Formula & System & Theory & Remark & Result \\
\hline
initially bare MgO(100), then modified (O replaced by 2 Cl: 0.7 per nm²) & recoil ejection of Mg from the surface, kick along the outward normal to the Mg atom, which has 4 Mg-O and 1 Mg-Cl bonds to the surface and lies 2.45 Å below the highest atom, 1.41 nm² cell at 0 K & RPBE on r2SCAN geometries & not checked against measurements & frozen-atom removal energy (to take neutral Mg far away with every atom frozen) 8.80 eV \\
hydroxylated α-phase Al$_{2}$O$_{3}$(0001) at 15.3 bridging OH per nm² & reaction O-H* + As(NMe2)3 → O-As(NMe2)2* + HNMe2 (first ligand exchange), 1.37 nm² cell & r2SCAN+rVV10 & this method missed its lab check on barriers & activation barrier (from the adsorbed state) 1.16 eV; transition-state energy (relative to the separated reactants) 0.41 eV; reverse barrier (from the adsorbed products) 0.02 eV \\
gas-phase dissociation ScPhCl2 → ScCl2 + Ph & - & r2SCAN-D4//ωB97X-D3(BJ) & not checked against measurements & bond dissociation energy at 0 K 3.38 eV \\
F-covered W(110) (14.2 F nm⁻², added to the bare surface) & one impact of a neutral 25 eV Ar atom, incident along the normal, aimed at a point 0.1 Å from the highest atom, which is F, on a line that passes 0.08 Å from F 1.6 Å above the top and 1.37 Å from W at the top, slab at 0 K, at the moment of the greatest force on the projectile & r2SCAN molecular dynamics & one trajectory, not a mean & force on the projectile 30.1 eV/Å; distance from the projectile to the nearest F atom 1.53 Å; depth of the projectile (below the host's highest atom, negative above it) -2.74 Å; kinetic energy of the projectile 7.47 eV \\